monoclinic IrMn3Sc2 (C2/m)
functional: DFT (r2SCAN)
remark: metallic, and in good metals electrons carry most of the heat
bulk over shear modulus: 1.50
longitudinal sound speed: 5.02 km/s
transverse sound speed: 2.98 km/s
mean sound speed: 3.30 km/s
Debye temperature: 388 K
minimum lattice thermal conductivity: 0.95 W/(m K)

Sc3SiN (P4/mbm)
functional: DFT (r2SCAN)
absorption of a small sphere in water (400 to 700 nm): 14 μm²/μm³
absorption of a small sphere in water (700 to 1350 nm): 8.0 μm²/μm³

tetragonal Al2MgSe4 (P-42m)
functional: r²SCAN+rVV10
mean electron effective mass: 0.28 m_e

monoclinic AlBiBaS4 (P21/m)
functional: r²SCAN+rVV10
remark: elastically unstable
elastic constant (C46): -8.7 GPa

Sr3Au (P4/mmm)
functional: DFT (r2SCAN)
nearest neighbours (Sr–Au): 3.32 Å
nearest neighbours (Sr–Sr): 3.61 Å

α-Ta5Si3
functional: DFT (r2SCAN)
interband ε2 (0.5 eV): 71
interband ε2 (0.75 eV): 49
interband ε2 (1 eV): 41
interband ε2 (1.25 eV): 30
interband ε2 (1.5 eV): 25
interband ε2 (2 eV): 24

monoclinic Mn3F8 (Cc)
functional: r²SCAN+U+rVV10
elastic constant (C46): -1.3 GPa

orthorhombic Ga2PdLaGe (Imm2)
functional: DFT (r2SCAN)
electrons per atom (filled shells, La 5d): 2.1
band centre from the Fermi level (filled shells, La 5d): -2.55 eV
electrons per atom (filled shells, La 4f): 0.2
band centre from the Fermi level (filled shells, La 4f): -1.93 eV
electrons per atom (filled shells, Pd 4d): 9.3
band centre from the Fermi level (filled shells, Pd 4d): -3.37 eV

monoclinic Y4GeAsTe2 (P2/m)
functional: r²SCAN+rVV10
resistivity times mean free path along worst axis: 32.7 ×10⁻¹⁶ Ω m²

hexagonal MgSe (P63/m)
functional: r²SCAN+rVV10 shifted to the HSE06 gap
refractive index at 589 nm (across c): 1.99
refractive index at 589 nm (along c): 2.01
expt.: MgSe (phase not stated): refractive index = 2.42 (at 589 nm); MgSe (rock salt, Fm-3m): refractive index = 2.44 (at 589 nm)

tetragonal Au2CuGeTe4 (I-4)
functional: r²SCAN+rVV10
bulk modulus: 62 GPa

Ta6Ru5Pd (Immm)
functional: DFT (r2SCAN)
plasma frequency: 4.47 eV
rms Fermi velocity: 3.84 ×10⁵ m/s
resistivity times mean free path: 10.6 ×10⁻¹⁶ Ω m²
lowest plasma frequency: 4.37 eV
highest plasma frequency: 4.58 eV
resistivity times mean free path along best axis: 10.1 ×10⁻¹⁶ Ω m²

monoclinic LiCsSi2O5 (P21)
functional: DFT (r2SCAN)
electrons per atom (filled shells, Cs 5p): 5.9
band centre from the valence band top (filled shells, Cs 5p): -6.04 eV
electrons per atom (filled shells, Si 3p): 0.9
band centre from the valence band top (filled shells, Si 3p): -4.64 eV
electrons per atom (filled shells, O 2p): 5.2
band centre from the valence band top (filled shells, O 2p): -2.59 eV

NaBaPt2Pb4 (Amm2)
functional: DFT (r2SCAN)
unscreened plasma energy of free electrons: 3.69 eV
least unscreened plasma energy over polarisations: 3.50 eV
lowest plasmon: 11.76 eV
sunlight absorbed by an opaque piece: 45 %
daylight through a 10 nm film: 27 %
width of hyperbolic range: 0.00 eV

Zr3Pd12Ag (P4/mmm)
functional: DFT (r2SCAN)
elastic constant (C11): 245 GPa
elastic constant (C12): 137 GPa
elastic constant (C13): 140 GPa
elastic constant (C33): 238 GPa
elastic constant (C44): 91.2 GPa
elastic constant (C66): 97.7 GPa

tetragonal Au4MnZr (P4/mmm)
functional: DFT (r2SCAN)
formation energy: -0.4 eV/atom

hexagonal GaCrTaC (P63mc)
functional: DFT (r2SCAN)
field gradient Vzz (Ta): 7.66 ×10²¹ V/m²
field gradient's asymmetry (Ta): 0.00
quadrupole coupling size (Ta): 587 MHz
highest NQR line (Ta): 126 MHz
field gradient Vzz (Cr): 0.76 ×10²¹ V/m²
field gradient's asymmetry (Cr): 0.00

Zr7Co3 (P63mc)
functional: DFT (r2SCAN)
volume: 19 Å³/atom

tetragonal Mn2LaSi2B (P4/mmm)
functional: DFT (r2SCAN)
reflectance (450 nm): 45 %
reflectance (550 nm): 47 %
reflectance (633 nm): 52 %
reflectance (650 nm): 53 %

tetragonal RhZrLa (P4/nmm)
functional: DFT (r2SCAN)
volume: 25 Å³/atom

tetragonal Rb5Te3 (I4/m)
functional: r²SCAN+rVV10
volume: 42 Å³/atom

tetragonal ZnAu2Cu (P4/mmm)
functional: DFT (r2SCAN)
resistivity times mean free path along worst axis: 8.21 ×10⁻¹⁶ Ω m²

triclinic MnMg2SbO6 (P1)
functional: r²SCAN+U
electron mass (along c): 1.8 m_e
electron mass (at 28° from b): 41 m_e

monoclinic Au3CuBa6 (P21/m)
functional: DFT (r2SCAN)
formation energy: -0.4 eV/atom